According to AM05, substitutional In on the Si site (InSi) in Au$_{2}$Si$_{2}$Y in I4/mmm (1 in 10) (remark: doubtful: it includes the strain energy of another functional's geometry) has a substitution energy E$_{sub}$ of 0.77 eV. At the DFT-LDA level, Sb substituting for Si (site 2 of 2) in Mg3Y2Si3N8 in Pm (1 in 6) (remark: doubtful: it includes the strain energy of another functional's geometry) shows a substitution energy E$_{sub}$ of 5.56 eV. At the HSE06 hybrid DFT level, substitutional Al on the Zn site (AlZn) (next to 4 Se) in ordered ZnS$_{0.25}$Se$_{0.75}$ in P$\bar{4}$m2 (1 in 16) (remark: doubtful: it includes the strain energy of another functional's geometry) shows a substitution energy E$_{sub}$ of 1.52 eV. According to r²SCAN+rVV10, substitutional P on the Si site (PSi) (site 2 of 8) in Ge$_{2}$Si$_{4}$Sn in C2 (1 in 16) has a substitution energy E$_{sub}$ of 0.48 eV. At the DFT (PBEsol) level, substitutional Cu on the Co site (CuCo) (next to 5 Co, 2 Nb and 6 Ti) in Co$_{6}$NbTi$_{5}$ in C2/m (1 in 12) (remark: doubtful: it relaxed to a cell whose proportions differ from the given one's by over 8%) shows a substitution energy E$_{sub}$ of 0.69 eV. At the MACE-MPA-0 (machine-learned potential) level, B substituting for Zn in chalcopyrite ZnSiAs2 (1 in 8) shows a substitution energy E$_{sub}$ of 1.80 eV. At the r²SCAN+SOC level, substitutional Ru on the Pb site (RuPb) in PbO$_{2}$ (lead dioxide) in Pnma (1 in 8) (remark: doubtful: it includes the strain energy of another functional's geometry) shows a substitution energy E$_{sub}$ of -0.69 eV. At the SOGGA level, substitutional In on the Si site (InSi) in CdLi$_{2}$O$_{4}$Si in Pmn2$_{1}$ (1 in 4) shows a substitution energy E$_{sub}$ of 7.77 eV.